DFT results

La3AgO5 (No. 62) | DFT-r2SCAN | total magnetic moment per atom: 0.00 μ_B/atom